DFT results

According to LDA (VWN), NiCu (Pm3̄m) has a net magnetization of 0.06 Bohr magnetons per atom.